DFT results

Formula	Space group	System	Functional	Remark	Result	lab value
CrB-type VB(100) surface	#63	9.0 Å film	DFT (LDA)	-	work function 4.39 eV	-
ordered Mg1.5Zn0.5Au	#123	Hg-for-Au substitution, 1 in 16	DFT-HSE06	-	density of states within about 0.4 eV of the Fermi energy 0.261 states/eV per atom	-
Ta3V2C5(100) surface	#12	4.4 Å film	DFT-r2SCAN	-	average nearest-neighbor distance ⟨d_NN⟩ 1.978 Å; z_max − z_min of the slab's atomic positions 3.235 Å; separation of the closest pair of atoms 1.888 Å	-
ZrCu2Zn	#225	-	r2SCAN+D3(BJ)	-	calculated energy gap 0.00 eV	-
CaRhSi	#129	-	MACE-MPA-0 (machine-learned potential)	without LO-TO splitting	highest phonon wavenumber at q = 0 (without LO–TO splitting) 300 cm-1	-
Cu2Te	#12	-	GAM	-	density of states within about 0.4 eV of the Fermi energy 0.222 states/eV per atom	-
HfVO4(001) surface	#14	14.6 Å film	DFT-HSE06	-	calculated energy gap 1.03 eV	-
TiMoB4	#191	C-for-B substitution, 1 in 16	DFT-HSE06	-	density of states within about 0.4 eV of the Fermi energy 0.289 states/eV per atom	-
Sc4ZrZn(110) surface	#123	6.8 Å film	HISS	-	calculated energy gap 0.00 eV	-
AuBi2F12	P-1	sheet, 1 layer	optB88-vdW	-	density of states within about 0.2 eV of the Fermi energy 0.329 states/eV per atom	-
ordered In0.5Ga0.5S0.5Se0.5	#31	-	PET-MAD-S 1.6+D3(BJ) (machine-learned potential)	-	Hill shear modulus 23.47 GPa; aggregate Young's modulus Y (VRH) 57.10 GPa; isotropic Poisson ratio (VRH) 0.216; longitudinal acoustic velocity (polycrystalline average) 3.544 km s⁻¹; polycrystalline transverse sound velocity 2.132 km s⁻¹; Θ_D (elastic) 244.2 K	-
Sr2FeAuO6(11-20) surface	#148	11.2 Å film	PBEsol+DMFT	not the ground state	largest persistent d-electron local moment in the paramagnet 3.726 μ_B; maximum equal-time d-shell moment 3.878 μ_B	-
LaCo4B	P6/mmm	-	DFT-PBEsol	-	length of lattice vector a 5.059 Å; cell length c 6.731 Å	a = 5.185 Å (CeCo4B type, 298 K)
CdO	#225	-	r2SCAN+D3(BJ)	-	median optical transition energy 5.803 eV	-
Hf2Ta2C3(11-20) surface	#160	8.0 Å film	r2SCAN+SOC	doubtful: it includes the strain energy of another functional's geometry	E_surf 3.31 J/m2	-
Zr3TiTe8	C2/m	-	r2SCAN+SOC	-	density of states within about 0.4 eV of the Fermi energy 0.336 states/eV per atom	-
Ba2AuCu	#38	-	DFT-PBEsol	-	formation energy -0.33 eV atom⁻¹	-
MnCo4Ge6	I-42m	Sn substituting for Ge (4-fold site), 1 in 18	DFT-PBEsol	-	ΔE_sub 0.70 eV	-
LaTaN2O	Pbcm	neutral O interstitial, 40-atom cell	DFT-r2SCAN	-	largest displacement magnitude among host-lattice atoms 0.496 Å	-
HfSn2S3Se3	#146	-	HSE06+D3	-	volume 25.2 A^3/atom	-
NaRhSe2	R-3m	-	DFT (LDA)	-	calculated energy gap 0.42 eV	-
Hf6CuGa2	#189	Ge-for-Ga substitution, 1 in 6	DFT-r2SCAN	doubtful	ΔE_sub -0.50 eV	-
ordered HfS1.5Se0.5	#6	2D slab, 2 layers	rVV10	-	calculated energy gap 0.92 eV	-
CuMnRhSe4	#74	-	HSEsol	not the ground state	largest on-site spin moment 3.873 μ_B	-
CuLi4	#87	-	WC	-	density of states within about 0.4 eV of the Fermi energy 0.388 states/eV per atom	-
BaNiGe2(11-20) surface	#166	6.1 Å film	DFT-PBEsol	-	E_surf 0.81 J/m2	-
FeBi2O6	#136	-	DFT-r2SCAN	-	density of states within about 0.4 eV of the Fermi energy 0.339 states/eV per atom; spin polarisation of the electronic states near the Fermi level 10.24 %; largest on-site spin moment 2.438 μ_B	-
triclinic CaGe2O5	-	Hf-for-Ca substitution, 1 in 4	vdW-DF-C09	doubtful: it includes the strain energy of another functional's geometry	ΔE_sub 1.04 eV	-
Cs2PuO2Cl4	#12	N-for-O substitution, 25% N	LDA+U	doubtful	calculated width of the largest electronic gap close to E_F 1.651 eV	-
SrCaF2	R-3m	-	DFT-HSE06	-	formation energy -2.97 eV atom⁻¹	-
WSTe	#160	2D slab, 2 layers	r2SCAN+rVV10+SOC	-	cleavage energy E_cl 0.38 J/m2	-
A15 V3Pd	-	-	SG4	-	density of states within about 0.4 eV of the Fermi energy 1.362 states/eV per atom	-